Calculated properties

We ran r²SCAN on InSc2N3 (space group P-3m1) and found that its energy relative to the C2/m order with 50% unlike pairs is -9.497 meV/atom.
We ran GGA-PBEsol on In2Pb3O5F2 (space group I4/mmm) and found that its density is 8.603 g/cm³, its mean distance to the nearest neighbour is 2.265 Å, its lattice constant a is 4.160 Å, its lattice constant c is 21.62 Å and its mean distance from the Pb site to its first shell of neighbours is 2.835 Å.
We ran HSE06@PBE on ordered W0.25Mo0.75S1.75Se0.25 (space group P3m1) and found that its calculated band gap is 1.11 eV.
We ran r²SCAN on GeCSi6 (space group Cm) and found that its density of states within about 0.2 eV of the Fermi level is 0.028 states/eV per atom.
When TiSiC2 (space group P63mc) is calculated with GGA-PBEsol, the calculated band gap is 1.13 eV.
When beta-Zn2V2O7 (space group C2/m) (at 3 GPa) is calculated with GGA-PBE, the electron effective mass is 1.34 m_e.
We ran GGA-PBE on VNb2Ta3N6 (space group P-6) ([0001] axis strained by +1%, remaining dimensions unchanged) and found that its mean distance to the nearest neighbour is 2.078 Å, its shortest distance from N to its first shell of neighbours is 2.036 Å and its longest distance from N to its first shell of neighbours is 2.183 Å.
We ran GGA-PBEsol on TiO2 (space group Pnma) and found that its energy relative to the Pbca structure is 47.66 meV/atom.